With PBE, we obtain for WC-type NbN (P-6m2) (+0.5% uniaxial strain along [0001]) a minimum optical phonon frequency ω_min at the Γ point (imaginary modes negative) of 506.3 cm⁻¹.